Calculated properties

## w-AlN
PBE+D3(BJ) results
electron effective mass: 0.30 m_e

## zincblende BeS [F-43m, No. 216], -1.5% axial strain in the [111] direction
PBE results
energy relative to the unstrained cell: 2.126 meV/atom
uniaxial stress, positive in tension: -2.905 GPa

## RuIrAgTi [P3m1]
PBEsol results
formation energy: 0.08 eV/atom

## LaLi [P4/mmm, No. 123]
PBEsol results
bulk modulus: 25 GPa